Simulation summary

[r2SCAN+rVV10] 2H graphite (C): energy relative to the R-3m (form 1) phase = 2.49 meV atom⁻¹